Task: estimate the hybrid DFT (HSE06) result for Mg3Zn3GeS8 (C2/m).
Answer: theoretical E_g^dir 1.235 eV

Q: What does hybrid DFT (HSE06) give for PdSeO4 (C2/c) (+1.2% uniaxial strain along [100])?
A: The theoretical E_g^dir is 3.514 eV.

In experiments on Al0.2Ga0.8As (alloy, F-43m), the band gap is 1.7 eV (film, host layers of quantum well solar cell).
Q: What does DD-r2SCANH give for rhombohedral Ga4AlAs5 (R3m, No. 160)?
A: The theoretical E_g^dir is 1.578 eV.

In experiments on unstrained GaSb (sphalerite, F-43m), the band gap is 0.7 eV.
Q: What does hybrid DFT (HSE06) give for zinc-blende gallium(III) antimonide (F-43m, No. 216) (+2.25% [110]/[001] shear strain)?
A: The theoretical E_g^dir is 0.702 eV, the strain energy is 2.098 meV atom⁻¹ and the τ is 1.033 GPa.

Q: What does B3LYP give for orthorhombic SrO2 (strontium dioxide) (Cmcm, No. 63) (uniaxial [100] strain of -3%)?
A: The theoretical E_g^dir is 5.076 eV.

Task: estimate the hybrid DFT (HSE06) result for rhombohedral Pb2ZnSnSe4 (R-3m, No. 166).
Answer: theoretical E_g^dir 0.357 eV

Q: What does DD-PBE0+SOC give for rhombohedral CaSc2HfO6 (R-3, No. 148)?
A: The theoretical E_g^dir is 7.329 eV.

Experimentally, ZnS (P63mc) has a band gap of 3.83 eV (8H).
Task: estimate the GW (G₀W₀@r2SCAN) result for 8H-zinc monosulfide.
Answer: theoretical E_g^dir 3.646 eV